Computed values

Au2Ag in I41/amd, neutral Ag vacancy, 24-atom cell, Au-rich by N12 (remark: doubtful: it includes the strain energy of another functional's geometry) → defect formation enthalpy ΔH_f 0.88 eV